Simulation summary

Crystal, Symmetry, System, Functional, Remark, Result
"thermal ALD of molybdenum films on Mo(111) from Mo(CO)6, with CH3OH as the second reactant", -, "doses: 10 Pa for 2 s then 100 Pa for 10 s, with 5 s purges", a mean-field microkinetic model on optB88-vdW//rev-vdW-DF2 (worse than guessing on published processes), "this model missed its lab check; the model has no sink for the precursor's carbon, so any that stays limits growth; saturation is unsure, as dense layers rebuild the surface; unlimited, CVD-like growth from an endless supply of gas, with solid C favoured; the precursor alone deposits more if its residues can form a compound", net Mo growth per cycle (300 °C) 3.2 atoms/nm²
Ga_Ni substitutional defect in amorphous Ni55W45, -, averaged over sites, r2SCAN meta-GGA, not checked against measurements; a learned potential made the glass; some hops end in hardly any well; only 2 sites gave a value; sites were chosen for an easy hop of the host's atom, barrier to hop into a neighbouring Ni vacancy 0.88 eV
N-incorporated SiO2 on 4H-SiC(11-20), -, added C atom (bonded to 4 C at 1.65 to 1.67 Å; 6.8 Å into the 4H-SiC from the interface) at C on Si's site (charge 0; 6.8 Å into the 4H-SiC from the interface) in a stack, PBEsol ΔSCF on HSE06 geometries, atoms' shifts narrowly missed their lab check; one small model of the interface, core-level C 1s binding-energy shift (relative to the mean line inside the 4H-SiC without the defect) 3.21 eV; initial-state part of the C 1s shift (relative to the mean line inside the 4H-SiC without the defect) 3.26 eV; final-state (screening) part of the C 1s shift (relative to the mean line inside the 4H-SiC without the defect) -0.05 eV
ScAl, Pm-3m, "freestanding (100) thin film (t = 0.84 nm), 5-layer slab, Al-terminated on both sides", r2SCAN meta-GGA, this method missed its lab check on elements' work functions, work function 3.87 eV
"bare tetragonal W2N(001), of the β-Mo2N type", -, "etch step *NH + HF(g) → F (on 1 W) + *NH-H (HF splitting its H-F bond; once the site has reacted with 1 HF), 1.46 nm² cell", r²SCAN+rVV10, "not checked against measurements; a higher saddle may lie on the way; the saddle covers only a later part of the step; the saddle covers only part of the step; the surface is metastable, as it has a lower form", reverse barrier 1.64 eV
amorphous SiO2 with an OH coverage of 4.1 nm⁻², -, "etch step (*O)SiF3 + HF(g) + NH3(g) → *OH + NH3(g) + SiF4(g) (HF breaking the last Si-O back bond, with NH3 as the proton's relay; once the site has reacted with 2 HF), initial first coordination shell of one Si: F at 1.57, 1.57, 1.57 Å and O at 1.59 Å, in-plane cell area 1.45 nm²", r²SCAN+rVV10, "a structure isn't fully relaxed; one patch of a glass that a learned potential made; one site of one small amorphous model; the surface is metastable, as it has a lower form", zero-point correction to the reaction energy (from the separated reactants to the separated products) 0.06 eV
amorphous oxide of In and Zn in the atomic ratio 1:3, -, "Zn atom (bonded to 4 O; 3.36 Å from the defect) at interstitial H (charge -1; as H on metal; nearest metals In at 1.8 Å, Zn at 2.5 Å, Zn at 2.6 Å, Zn at 2.7 Å and Zn at 3.2 Å)", r2SCAN meta-GGA, "not checked against measurements; a learned potential made the glass; usually not the lowest form at this charge; without the cell's charged background, about 0.2 eV higher per unit of positive charge; with the core hole its sign may differ", initial-state Zn 1s binding-energy shift (relative to its element's mean in the defect-free film) -0.74 eV; initial-state Zn 1s binding-energy shift (relative to the same atom without the defect) -0.36 eV
LaF3(0001), -, "ligand transfer F* + TaCl5 → Cl* + TaFCl4, which hands Cl to a top La atom (originally bonded to 9 F), 1.33 nm² cell", r²SCAN+rVV10, other bonds change too, zero-point correction to the adsorption energy before reaction 0.03 eV; zero-point correction to the reaction energy (from the separated reactants to the separated products) 0.01 eV
the reaction HCOOH* → CHOH* + O* on Ru(10-15) precovered with 1.2 dmpd per nm², -, "1.69 nm² cell, dmpd: 2,4-dimethylpentadienyl", rev-vdW-DF2, this method missed its lab check on clean surfaces' barriers; any barrier to entering the layer is left out, energy of the transition state relative to the gas-phase reactant -0.42 eV
titanium nitride, Fm-3m, "sulfur atoms randomly occupying nitrogen lattice sites, defect-to-lattice-site ratio 2.9:100, corresponding to 6% of the nitrogen positions", r²SCAN on PBEsol geometries, -, rough share of the projected density of states at the Fermi level (on Ti) 89 %; rough share of the projected density of states at the Fermi level (on N) 10 %; rough share of the projected density of states at the Fermi level (on S) 1 %
pristine W(110), -, "ordered monolayer of the carboxylic acid C11H5F17O2 (R-COOH → RCOO* + ½ H2, R = 1H,1H,2H,2H-perfluorodecyl), molecules packed at 2.36 per nm², 1 to a cell", BEEF-vdW on rev-vdW-DF2 geometries, "this kind of calculation missed its lab check; such changes were mostly too negative; a carboxylate has bent over, and binds through its carbon too", change in work function on coating 0.00 eV
a-InGaZnO (In:Ga:Zn = 1:4:1), -, "O atom (bonded to 2 Ga and 1 Zn; 2.86 Å from the defect) at interstitial H (charge -1; as H on metal; nearest metals Ga at 1.6 Å, Zn at 1.8 Å, Ga at 2.8 Å, Ga at 2.9 Å and In at 3.1 Å)", HSE06 on r²SCAN geometries, such values missed their lab check; a learned potential made the glass; usually not the lowest form at this charge; includes a lasting rearrangement of the glass, quadrupole coupling C_Q of ¹⁷O 4.50 MHz
clean m-HfO2(-111), -, "F atom (bonded to C, and to Hf of the surface) of intact adsorbed CHF3, 0.76 nm⁻² coverage", HSE06 ΔSCF on r²SCAN+rVV10 geometries, "its lab check passed, but had no case like this", "core-level F 1s binding energy (from the vacuum level of the adsorbate-free surface, calibrated to one measured line) 693.83 eV"
SiH3Cl on Co/Si-terminated CoSi(100) in the presence of preadsorbed chlorine (8.5 × 10¹⁴ atoms/cm²), -, simulation cell of 1.17 nm² in the surface plane, rev-vdW-DF2, this method missed its lab check on clean surfaces; the surface itself rearranges; an adsorbed state may be short-lived, adsorption energy (negative if bound) -0.28 eV
H-covered Ge(111) with one adatom bound to each topmost Ge, -, "etch step (*Ge)GeHCl2 + HCl(g) → *GeH + GeHCl3(g) (HCl breaking the last Ge-Ge back bond), periodic slab with a lateral area of 1.25 nm²", RPBE//r²SCAN+rVV10, not checked against measurements, "adsorption energy before reaction (negative if bound) 0.03 eV; reaction energy (from the separated reactants to the separated products) -0.26 eV; reaction energy (from the separated reactants to the adsorbed products, before desorption) -0.09 eV; desorption energy of the gaseous product -0.17 eV"
H-covered GaN(0001)-2×2 with N adatoms, -, "reaction NH2(g) + H* → NH3(g) (abstraction by a radical) at a surface N adatom, 1.05 nm² cell", r²SCAN+rVV10, not checked against measurements; the surface has already gained unpaired spins, adsorption energy before reaction (negative if bound) -1.75 eV
Mn at the Σ3 (111)[1-10] symmetric tilt grain boundary in fcc Ir, -, one solute atom per 0.77 nm², RPBE, the same calculation in r2SCAN missed its lab check, segregation energy from a substitutional site in bulk Ir (negative if bound) (most stable site) -0.10 eV
"(Dy, Ta) co-doped anatase TiO2 (1 Dy_Ti + 1 Ta_Ti in 16 f.u.)", -, "space group P1, fully optimized lattice, most stable atomic arrangement found", r²SCAN+rVV10, not checked against measurements, mean bond length of Ti 1.946 Å; effective coordination number of Ti 5.8; mean bond length of Dy 2.164 Å; effective coordination number of Dy 5.8; mean bond length of Ta 1.975 Å; effective coordination number of Ta 5.9
anatase (titanium dioxide), -, "cobalt substitutional on titanium, M_tot = 2 μ_B at q = +1, M_tot = 1 μ_B at q = 0", r2SCAN meta-GGA, the same atoms are lower as another defect; the host also self-traps holes; such energies were too low in their lab check, vertical photoionization energy (hole release from charge +1) 1.29 eV
"4H-SiC(0001), with one H on each top Si atom", -, "band of the symmetric Hf-N stretch of N bonded to two C and Hf (mixed with the rock of CH3 bonded to N; symmetric N-C stretch of CH3 bonded to N; one mode per cell) at the reacting site after the step Si-H* + Hf(NMe2)4 → Si-Hf(NMe2)3* + HNMe2, 1.0 nm² cell", rev-vdW-DF2, the product may have lower forms, mean length of the stretching bonds 2.031 Å
"I-substituted β-Ga2O3 (C2/m, I on O sites, I/(I+O) = 5.56 at.%, 3.2×10²¹ cm⁻³)", -, "periodic charge-neutral dopants, site bordering 3 Ga (1 fourfold-coordinated), lattice of the undoped crystal from r2SCAN, no spin-orbit coupling", LAK on r²SCAN geometries, not checked against measurements, number of free electrons per dopant 1
amorphous oxide of Ga and Zn in the atomic ratio 1:2, -, "Ga atom (with a share of the trapped electrons; neighbours O at 1.89, 1.93 and 1.94 Å; nearest metal Zn at 2.47 Å; 1.49 Å from the defect) at an O vacancy (charge 0; the missing O was bonded to 1 Ga and 2 Zn; nearest metals Ga at 1.5 Å, Zn at 1.5 Å, Zn at 2.1 Å, Ga at 3.2 Å and Zn at 3.4 Å)", r2SCAN meta-GGA, not checked against measurements; a learned potential made the glass; with the core hole its sign may differ, initial-state Ga 1s binding-energy shift (relative to its element's mean in the defect-free film) 0.42 eV; initial-state Ga 1s binding-energy shift (relative to the same atom without the defect) 0.28 eV
hexagonal La2O3, P-3m1, "F on O's site next to Ge on La's site, charge -1, spin 1/2, on the O site with 4 La at a mean 2.39 Å, about C1 symmetry, nucleus: Ge with 2 O at 1.93 to 1.99 Å and 1 La at 3.24 Å, part of the defect and with the most spin", HSE06 hybrid DFT, this charge is never the stable one; the isotropic part lacks core polarization, isotropic ⁷³Ge hyperfine coupling a 44.0 MHz; axial ⁷³Ge hyperfine coupling b (A∥ = a + 2b) -26.5 MHz
bare IrO2(110), -, "etch step *OH + *OH → *O + H2O(g) (H2O forming from OH and a neighbouring OH; once the site has reacted with 2 HCl), 1.20 nm² cell", r²SCAN+rVV10, not checked against measurements; its electronic state is in doubt; the initial surface may have a lower form, reverse barrier (from the adsorbed products) 1.31 eV